Task: estimate the r²SCAN result for a (01-12)-oriented rhombohedral NiFe(PO4)2 surface (R3) (outermost layer O, subsurface O and O).
Answer: work function 8.19 eV

Q: What does r²SCAN with HSE06 band edges give for a vacant Si site (Va(Si)) in orthorhombic SrCaSi (Pnma) (remark: further charges may be stable)?
A: The zero-phonon line for hole capture in charge state +1 is 0.68 eV, the lattice relaxation energy for hole capture by the +1 charge state is 0.16 eV, the average phonon energy for hole capture in charge state +1 is 23 meV, the lower bound on the Huang–Rhys factor S for hole capture in charge state +1 is 7.0, the classical hole capture barrier (q = +1) is 0.42 eV and the peak photon energy emitted if hole capture by the +1 charge state is radiative is 0.52 eV.

Q: What does r²SCAN give for the random-alloy phase of Ti0.25Ru0.75O2 (P42/mnm)?
A: The mean abs. μ_spin in Ru spheres is 0.90 μB.

Task: estimate the r²SCAN result for a (110)-oriented tetragonal Cr5Si3 surface (outermost layer a half-occupied layer of Si, subsurface 2 Cr).
Answer: mean of the two principal surface stresses (tension positive) 1.8 N/m

Task: estimate the r²SCAN result for a (110)-oriented triclinic CaNbO4 surface (P-1) (outermost layer O, subsurface O and CaNb).
Answer: change in distance of the outermost O atoms from the slab midplane on relaxation 0.00 angstrom

Q: What does r²SCAN with HSE06 band edges give for a Ti substitutional on Nb (Ti(Nb)) in orthorhombic Nb2O2(SO4)3 (Pna21) (Wyckoff position 4a (0.12, 0.62, 0.05))?
A: The luminescence band width at 300 K for capture of an electron by the defect with charge 0 is 0.96 eV.

Task: estimate the r²SCAN+U+rVV10 result for a (001)-oriented tetragonal Rb2MnCl4 surface (I4/mmm) (outermost layer Cl, subsurface Rb).
Answer: local magnetic moment of the topmost Mn atoms 4.44 μB

Q: What does r²SCAN+U give for a (10-11)-oriented rhombohedral BiCr3(BO3)4 surface (R32) (outermost layer O, subsurface O and Cr, from the bulk band edges)?
A: The E_vac − E_CBM is 3.46 eV.

Q: What does HSE06 give for a (110)-oriented monoclinic LaGaTiO5 surface (C2/c) (outermost layer O, subsurface LaGaO, from the bulk band edges)?
A: The E_vac − E_CBM is 3.11 eV.

Q: What does PBE0 give for a vacant O site next to a H interstitial (Va(O)–H(i)) in C-type Y2O3?
A: The double acceptor level (-1/-2) above E_v is 5.98 eV.

Task: estimate the CCSD(T) embedded in RPA+ result for Be diffusing interstitially in monoclinic HfO2 (q = +2) (remark: this method missed its lab check).
Answer: energy barrier to migration along [0 0 1] 0.65 eV

Task: estimate the r²SCAN+rVV10 result for the (001) surface of BaLaAgS3 (Cmcm) (ending in half a plane of BaAgS over S).
Answer: γ_surf 0.79 J/m^2

Q: What does r²SCAN with HSE06 band edges give for a Ni substitutional on Ga (Ni(Ga)) in monoclinic Ga3AlN4 (Cm) (Wyckoff position 2a (0, 0, 0)) (remark: further charges may be stable)?
A: The unpaired electron count at charge +2 is 1, the unpaired electron count at charge +1 is 2, the unpaired electron count at charge 0 is 3 and the unpaired electron count at charge -1 is 2.

Task: estimate the r²SCAN result for the (111) surface of kappa-Co3AlC (Pm-3m) (ending in C over Co3Al).
Answer: work function 5.26 eV

Task: estimate the HSE06 result for a La substitutional on Zr next to a N substitutional on O (La(Zr)–N(O)) in monoclinic ZrO2 (remark: the host may rearrange around La_Zr–N_O(+6); La_Zr–N_O(+6) may not be converged; the host may rearrange around La_Zr(+1)).
Answer: binding energy ((La(Zr)–N(O))[+6] from La(Zr)[+1] + N(O)[+5], positive = bound) 1.31 eV

Q: What does HSE06 give for rhombohedral NbTe2 (R3m)?
A: The calculated electronic band gap of a single layer is 0.42 eV.